DFT (r2SCAN) run on full-Heusler Ni2HfSn (Fm-3m), r2SCAN structure finished: ballistic conductance per area (across the (001) plane) = 0.529 ×10¹⁵ S/m², ballistic conductance per area (across the (110) plane) = 0.545 ×10¹⁵ S/m², ballistic conductance per area (across the (111) plane) = 0.571 ×10¹⁵ S/m²
DFT-PBEsol run on SrCa2In2Ge (No. 63), crystal structure from r²SCAN, cell edges a, b, c in order of increasing length finished: ballistic conductance per area (across the (001) plane) = 0.121 ×10¹⁵ S/m², ballistic conductance per area (across the (100) plane) = 0.377 ×10¹⁵ S/m², ballistic conductance per area (across the (010) plane) = 0.114 ×10¹⁵ S/m², ballistic conductance per area (across the (110) plane) = 0.355 ×10¹⁵ S/m², ballistic conductance per area (across the (101) plane) = 0.359 ×10¹⁵ S/m², ballistic conductance per area (across the (011) plane) = 0.131 ×10¹⁵ S/m²